Computed values

B2GP-PLYP-D3(BJ)//ωB97X-D3(BJ) predicts that the gas-phase ion-pair dissociation e⁻ + NbCl₅(NH₃) → NbCl₄(NH₃)⁺ + Cl⁻ + e⁻ (remark: not checked against measurements) has a minimum energy thermochemically required for the reaction at 0 K of 6.77 eV.

PBE0-D3(BJ)//ωB97X-D3(BJ) predicts that the gas-phase ion-pair dissociation e⁻ + SBr₂ → SBr⁺ + Br⁻ + e⁻ (remark: not checked against measurements) has a minimum energy thermochemically required for the reaction at 0 K of 8.15 eV.

B2GP-PLYP-D3(BJ)//ωB97X-D3(BJ) predicts that the gas-phase dissociative ionization e⁻ + GeMe2I → GeMe2 + I⁺ + 2 e⁻ (remark: not checked against measurements; a structure keeps a stray imaginary mode) has a minimum energy thermochemically required for the reaction at 0 K of 12.24 eV.

ωB97M-V//ωB97X-D3(BJ) predicts that the negative-ion formation pathway Si(NH₂) + e⁻ → NH₂⁻ + Si in the gas phase (remark: not checked against measurements) has a minimum energy thermochemically required for the reaction at 0 K of 3.76 eV.

ωB97M-V//ωB97X-D3(BJ) gives the loss of Br⁻ from TiCl₂Br₂ on gas-phase electron attachment to leave neutral TiCl₂Br (remark: not checked against measurements; unsure, as CCSD(T) disagrees) a minimum energy thermochemically required for the reaction at 0 K of -0.39 eV.

CCSD(T)//ωB97X-D3(BJ) gives the gas-phase dissociative ionization e⁻ + BH2(NMe2) → BH(NMe2) + H⁺ + 2 e⁻ (remark: not checked against measurements) a minimum energy thermochemically required for the reaction at 0 K of 18.13 eV.

r2SCAN-D4//ωB97X-D3(BJ) predicts that the gas-phase EI fragmentation AsOF₃ + e⁻ → [AsF₃]⁺ + O + 2e⁻ (remark: not checked against measurements) has a minimum energy thermochemically required for the reaction at 0 K of 14.98 eV.

B2GP-PLYP-D3(BJ)//ωB97X-D3(BJ) gives the gas-phase ion-pair formation e⁻ + SnEtCl → SnCl⁻ + C2H5⁺ + e⁻ (remark: not checked against measurements) a minimum energy thermochemically required for the reaction at 0 K of 8.94 eV.

ωB97M-V//ωB97X-D3(BJ) predicts that the gas-phase dissociative ionization e⁻ + TiCl2(NEtMe) → TiCl(NEtMe)⁺ + Cl + 2 e⁻ (remark: not checked against measurements) has a minimum energy thermochemically required for the reaction at 0 K of 11.17 eV.

r2SCAN-D4//ωB97X-D3(BJ) gives the gas-phase dissociative ionization e⁻ + SiPhF3 → SiPhF2 + F⁺ + 2 e⁻ (remark: not checked against measurements) a minimum energy thermochemically required for the reaction at 0 K of 24.35 eV.

ωB97M-V//ωB97X-D3(BJ) predicts that the gas-phase EI fragmentation pathway GaClBr₂ + e⁻ → GaBr₂ + Cl⁺ + 2e⁻ (remark: not checked against measurements) has a minimum energy thermochemically required for the reaction at 0 K of 17.02 eV.

r2SCAN-D4//ωB97X-D3(BJ) gives the gas-phase dissociative ionization e⁻ + PHBr2 → PBr2⁺ + H + 2 e⁻ (remark: not checked against measurements) a minimum energy thermochemically required for the reaction at 0 K of 11.35 eV.